{"formula": "Ta4BeB7", "sg": "Cmm2, #35", "xc": "r²SCAN", "enthalpy of formation [eV atom⁻¹]": -0.71}